At the r²SCAN level, orthorhombic EuZnCuGa₂ (I2₁2₁2₁) shows an enthalpy of formation of -0.43 eV atom⁻¹.
According to PET-OMat-S (machine-learned potential), hexagonal La₃NiIr₂Zn₃ (P-62m) has an enthalpy of formation of -0.58 eV atom⁻¹.
At the r²SCAN level, Mg2Mo4NiRh5 (I4/mmm) shows an enthalpy of formation of -0.22 eV atom⁻¹.
According to DFT-LDA, cubic TiRhAs (F-43m) (remark: doubtful: it includes the strain energy of another functional's geometry) has an enthalpy of formation of -0.90 eV atom⁻¹.
According to r²SCAN+D3(BJ), monoclinic ordered Al₀.₇₅In₀.₂₅Br₃ (C2) has an enthalpy of formation of -1.40 eV atom⁻¹.
At the GGA-PBEsol level, cubic Ru₅Pt₃Al₈ (Pm-3m) shows an enthalpy of formation of -0.88 eV atom⁻¹.
At the r²SCAN+rVV10 level, cubic Pb₃SnO (Pm-3m) (remark: doubtful: it includes the strain energy of another functional's geometry) shows an enthalpy of formation of -0.35 eV atom⁻¹.
At the r²SCAN+SOC level, hexagonal Rh₃Sn (P6₃/mmc) shows an enthalpy of formation of -0.26 eV atom⁻¹.
At the DFT-LDA level, monoclinic YSc₃Al₂N₆ (Cm) (remark: doubtful: it includes the strain energy of another functional's geometry) shows an enthalpy of formation of -2.13 eV atom⁻¹.
At the SevenNet-0 (machine-learned potential) level, orthorhombic Ta₅W₆Mo (Immm) shows an enthalpy of formation of -0.20 eV atom⁻¹.
At the HSE level, cubic TiCu₅ (F-43m) shows an enthalpy of formation of 0.05 eV atom⁻¹.
At the HSE level, trigonal SrRu₂O₆ (P-31m) (remark: doubtful: it includes the strain energy of another functional's geometry) shows an enthalpy of formation of -1.29 eV atom⁻¹.
According to GGA-PBEsol, orthorhombic WTiSi₂ (Pmn2₁) has an enthalpy of formation of -0.46 eV atom⁻¹.
According to DFT-LDA, cubic NiSeS (P2₁3) (remark: doubtful: it includes the strain energy of another functional's geometry) has an enthalpy of formation of -0.34 eV atom⁻¹.
At the PET-OMat-S (machine-learned potential) level, monoclinic Rb₂PbSnGeSe₄ (Cm) shows an enthalpy of formation of -0.70 eV atom⁻¹.
According to BLYP, tetragonal SrIr₂Si₂ (I4/mmm) (remark: doubtful: it includes the strain energy of another functional's geometry) has an enthalpy of formation of -0.82 eV atom⁻¹.
At the PET-OMat-S (machine-learned potential) level, cubic LiScPdGe (F-43m) shows an enthalpy of formation of -0.76 eV atom⁻¹.
At the SevenNet-l3i5 (machine-learned potential) level, monoclinic Au₈Zn₂Sn (C2/m) shows an enthalpy of formation of -0.13 eV atom⁻¹.
At the r²SCAN level, tetragonal Ba₂SrLu₂O₅Te (I4/mmm) shows an enthalpy of formation of -3.22 eV atom⁻¹.
At the optB88-vdW level, CoCuAu4Sn8 (P-1) (remark: doubtful: it includes the strain energy of another functional's geometry) shows an enthalpy of formation of -0.14 eV atom⁻¹.
According to r²SCAN, Ag3Cu4 (I4/mmm) has an enthalpy of formation of 0.06 eV atom⁻¹.
At the r²SCAN level, tetragonal PdCu₄Zn₅ (P4/mmm) shows an enthalpy of formation of -0.20 eV atom⁻¹.
According to N12, orthorhombic NiCuAl (Cmcm) (remark: doubtful: it includes the strain energy of another functional's geometry) has an enthalpy of formation of -0.42 eV atom⁻¹.
At the r²SCAN+rVV10 level, rhombohedral Mo₆Ni₇ (R-3m) shows an enthalpy of formation of 0.00 eV atom⁻¹.